formula; symmetry; case; functional; remark; result
TaNb8(100); I4/mmm, tetragonal; 4.9 Å thick film; r2SCAN meta-GGA; -; "average nearest-neighbor distance 2.739 Å; height difference between the highest and lowest nuclei in the film 2.883 Å; minimum interatomic distance 2.737 Å"
Sr2AgGa(110); P4/mmm, tetragonal; 8.1 Å thick film; r2SCAN meta-GGA; -; surface formation energy 0.6 J m⁻²
Ti4Ta3MoC6; P1, triclinic; -; r2SCAN meta-GGA; -; average bond length from Mo to its 5 closest atoms 2.184 Å
V2OF4; C2/c, monoclinic; -; r2SCAN meta-GGA; -; "a 12.61 Å; lattice constant b 4.823 Å; length of lattice vector c 5.526 Å; mass density 3.953 g/cm^3; average nearest-neighbor distance 1.892 Å; angle β between the conventional lattice vectors a and c 104.3 degrees"
SrCa6; R-3, rhombohedral; -; r2SCAN meta-GGA; -; mean atomic volume 45 Å³ per atom
YRh4Si2; P4_2/mnm, tetragonal; neutral silicon vacancy (VSi), supercell size: 28 atoms; r2SCAN meta-GGA; -; density of states within about 0.4 eV of the Fermi energy 0.687 states/eV per atom
BaCa3Pd; -; (10-10) film, around 14 Å in thickness, indices relative to the ordered structure's axes; DFT (PBEsol); -; "a 6.636 Å; lattice constant b 8.121 Å; average nearest-neighbor distance 3.071 Å; distance between the outermost atomic planes 12.07 Å"
Hf2CoNiSi4; Pm; -; r2SCAN meta-GGA; -; density of states within about 0.4 eV of the Fermi energy 0.324 states/eV per atom
CaMnNiP2; I-4m2, tetragonal; neutral manganese vacancy (VMn), supercell size: 25 atoms; DFT (PBEsol); -; density of states within about 0.4 eV of the Fermi energy 0.566 states/eV per atom
VPt2S4Te2; C2/m, monoclinic; -; MS0; -; calculated Eg 0.0 eV
B2 RuAl; Pm-3m; -; rev-vdW-DF2; -; density of states within about 0.4 eV of the Fermi energy 0.755 states/eV per atom
ZrFeZn4; F-43m, cubic; neutral zirconium vacancy (VZr), pure-element reservoirs, 24-atom supercell; SCAN; doubtful: it includes the strain energy of another functional's geometry; ΔEf 1.0 eV